First-principles data

With GGA-PBEsol, we obtain for the band of the C-C stretch of CH3 bonded to C (one mode per cell) at the reacting site before the step Et* → CH2=CH2* + H* (earlier: Et is adsorbed alone) on bare (110)-oriented Mo (1.1 nm² cell) (remark: such values missed their lab check in r2SCAN+rVV10) a harmonic frequency ω of 972 cm-1.
With rev-vdW-DF2, we obtain for OH adsorbed on the O-precovered (12.9 nm⁻²), Si-terminated (112) surface of tetragonal WSi2 (1.24 nm² cell) (remark: the surface itself rearranges; the layer rearranges into a higher form than its reference, and a lower one may exist; may include a further rebuilding of the surface) a q_ads (Bader) of -0.79 e, a work function change upon adsorption, ΔΦ of -0.16 eV and a harmonic ν_max of the adsorbate of 3640 cm-1.